Simulation summary

| Formula | Case | Method | Remark | N solution energy E_sol (NH₃ as source, H₂O as by-product) [eV per N] |
|---|---|---|---|---|
| vacuum-separated HfO₂ (111) slab containing 6 cation layers and constructed from the monoclinic structure (space group P21/c) | bare, doped with 2 N for O and 1 O vacancy per 49 Å² cell, dopants in the middle layers | one-shot HSE06 on r2SCAN+rVV10 orbitals and geometries | not checked against measurements | 3.047 |